Computed values

We ran HSE on a substitutional iodine impurity (I$_\text{C}$) in diamond (C) (in the q = +1 charge state) (remark: from a small supercell, whose images affect the defect strongly; the force constants are rough) and found that its stretching force constant between I and C (the 3 nearest C) is 24.7 eV/Å² and its stretching force constant between I and C (the 4th nearest C) is 18.5 eV/Å². We ran r²SCAN ΔSCF on amorphous In-Ga-Zn oxide (In:Ga:Zn = 4:1:1) (defect-free) (remark: such values missed their lab check; a learned potential made the glass) and found that its change in the mean binding-energy difference O 1s less Ga 2p (relative to crystalline β-Ga2O3, mean over 4 quenched samples) is -0.41 eV, its change in the mean binding-energy difference O 1s less Ga 2p (relative to crystalline β-Ga2O3, lowest of 4 quenched samples) is -0.51 eV, its change in the mean binding-energy difference O 1s less Ga 2p (relative to crystalline β-Ga2O3, highest of 4 quenched samples) is -0.32 eV, its scatter (1σ) of the change in the mean binding-energy difference O 1s less Ga 2p (over 4 quenched samples) is 0.07 eV, its change in the mean binding-energy difference O 1s less In 3d (relative to crystalline In2O3, mean over 4 quenched samples) is 0.01 eV and its change in the mean binding-energy difference O 1s less In 3d (relative to crystalline In2O3, lowest of 4 quenched samples) is -0.09 eV. We ran GGA-PBEsol on polar o-Hf$_{0.5}$Zr$_{0.5}$O$_{2}$ with 6.25% of the cations replaced by La and 1.56% of the O sites left vacant as compensation (ε$_{biax}$ = +1%, (001) film, one Hf$_{15}$Zr$_{15}$La$_{2}$O$_{63}$ SQS, monodomain, axes: 1 long, 3 along P (P = 0 in fluorite)) (remark: not checked against measurements) and found that its piezoelectric constant d33,f of a clamped film (along its normal) is -5.26 pm/V. We ran r²SCAN+rVV10 on isolated Cu atom on defective free-standing ML InSe (one V_Se, upper face) (at the first-order saddle point of the penetration path) and found that its height above the sheet's mid-plane is -1.21 Å, its Bader charge of Cu is 0.17 e, its Hirshfeld moment of Cu is 0.08 μB, its net spin moment is 1 μB, its shortest Cu-In distance is 2.54 Å and its shortest Cu-Se distance is 2.55 Å. When the reaction [C2H3O2]* + Mo(MeCp)(CO)2(NO) → [C2H3O2]Mo(MeCp)(CO)(NO)* + CO (Mo(MeCp)(CO)2(NO) = dicarbonyl(methylcyclopentadienyl)(nitrosyl)molybdenum) at a full inhibitor layer of acetic acid (bound by AcOH → C2H3O2* + ½ H2; 7.4 per nm²) on clean W(110) surface (1.48 nm² surface unit cell, gas-phase pressure of 10 Pa) is calculated with transition-state theory on r²SCAN+rVV10 (remark: not checked against measurements; an unconfirmed saddle; with estimated vibrations), the Arrhenius activation energy of the reaction from the adsorbed state (250 °C) is 1.67 eV, the log10 of the prefactor of the reaction from the adsorbed state in s⁻¹ (250 °C) is 8.9, the log10 of the rate constant of the reaction from the adsorbed state in s⁻¹ (250 °C) is -7.2, the log10 of the reverse rate constant in s⁻¹ (250 °C) is 8.9 and the log10 of the reaction probability per collision (250 °C) is -21.1. We ran r²SCAN on r²SCAN+rVV10 geometries on the reaction Si-CH3 + NH3 → Si-NH2 + CH4 of one molecule with one Si-CH3 bond in porous methylated silica glass (SiCOH) containing two CH3 groups per three Si (modeled by Si$_{27}$C$_{18}$O$_{45}$H$_{54}$) (lowest located in a site search for this bond type) (remark: barely checked against measurements; the glass is a bond-switching model; probably about 0.2 eV too low, to judge by coupled cluster on molecules) and found that its transition-state energy (relative to the free gas and the empty glass) is 2.12 eV. We ran ωB97M-V//r²SCAN+rVV10 on the reaction InI* + F* + SiI4(g) → InI2* + SiFI3(g) at a top In atom (originally bonded to 6 F) on InF3(01-12) (1.17 nm² cell) (remark: not checked against measurements; a state may be metastable) and found that its reaction energy of the ligand's uptake is -0.59 eV. When one He atom in amorphous SiO2 (at one cell's bottleneck, in a ring of 9 Si and 9 O atoms, centred 2.24 Å from the nearest atom of the undisturbed glass, closest contact He to O 2.34 Å) is calculated with transition-state theory on r²SCAN+rVV10 (remark: not checked against measurements; a learned potential made the glass; uncertain by an order of magnitude or more), the log10 of the permeability in mol/(m s Pa) (that cell's, dilute gas, 25 °C) is -16.8, the log10 of the permeability in mol/(m s Pa) (that cell's, dilute gas, 200 °C) is -15.4, the log10 of the permeability in mol/(m s Pa) (that cell's, dilute gas, 400 °C) is -14.7 and the log10 of the permeability in mol/(m s Pa) (that cell's, dilute gas, 900 °C) is -13.9. When benzaldehyde adsorbed on hydroxylated monoclinic ZrO2(-111), with 4.5 bridging OH per nm² (coverage 0.75 per nm², intact) is calculated with r²SCAN+rVV10 (remark: a bond of the surface opens), the net Bader charge on the adsorbate is -0.14 e and the vacuum level shift on adsorption is -0.12 eV. When the 3C polytype of SiC (F-43m) in which antimony substitutes for 1.56% of the carbon atoms (7.6×10²⁰ dopants per cm³) (neutral dopants arranged periodically, fixed undoped r2SCAN cell, without spin-orbit interaction) is calculated with TASK on r²SCAN geometries (remark: the same calculation in HSE06 missed its lab check), the calculated change in the band gap (undoped host with as many electrons in jellium) is -0.023 eV, the optical effective mass (undoped host with as many electrons in jellium) is 0.321 m_e and the unscreened plasma energy (undoped host with as many electrons in jellium) is 1.80 eV. When the gas-phase dissociative ionization e⁻ + NiPr → iPr⁺ + N + 2 e⁻ (parent molecule: isopropylnitrene) is calculated with CCSD(T)//ωB97X-D3(BJ) (remark: not checked against measurements), the thermochemical threshold energy at 0 K is 10.39 eV. We ran PBEsol ΔSCF on HSE06 geometries on an N atom (bonded to 1 Al at 1.88 Å and 3 Ga at 1.91 to 2.03 Å; 0.8 Å into the Al0.25Ga0.75N from the interface at the N face (000-1) of Al0.25Ga0.75N) in a stack of SiO$_{2}$ on polar Al$_{0.25}$Ga$_{0.75}$N surfaces (remark: atoms' shifts narrowly missed their lab check; one small model of the interface) and found that its core-level N 1s binding-energy shift (relative to the mean line inside the Al0.25Ga0.75N) is -0.01 eV, its initial-state part of the N 1s shift (relative to the mean line inside the Al0.25Ga0.75N) is -0.20 eV and its final-state (screening) part of the N 1s shift (relative to the mean line inside the Al0.25Ga0.75N) is 0.19 eV.